Calculated properties

| Formula | Case | Functional | Remark | Dopant-induced shift in the vacuum-level step ΔE$_{vac}$ (P+ surface minus P− surface) [eV] |
|---|---|---|---|---|
| unsupported (111) nanosheet comprising 6 cationic layers of orthorhombic Pca21-Hf$_{0.5}$Zr$_{0.5}$O$_2$ | polar axis c, Hf and Zr in alternate planes, 1×2 cell, with 2 × (OH⁻ added on the positive face and H⁺ added on the negative face), doped with 2 Y for Hf and 1 O vacancy per 91 Å² cell, dopants in the middle layers | r2SCAN on r2SCAN+rVV10 geometries | not checked against measurements; sensitive to the arrangement of H; its sign can depend on which middle layer the dopants took | 0.07 |
| a free-standing (001) film of 6 cation layers cut from polar orthorhombic (Pca21) ZrO2 | polar axis c, 1×2 cell, with 2 × (OH⁻ added on the positive face and H⁺ added on the negative face), doped with 1 La for Zr and 1 interstitial H per 53 Å² cell, dopants in the outermost cation layer at the polarization's positive face | PBEsol on r2SCAN+rVV10 geometries | not checked against measurements; sensitive to the arrangement of H | -0.31 |